Ni₄Pt₃ [R3] by r²SCAN → d(log moment)/d(log volume) 0.54, bulk modulus (K) 209 GPa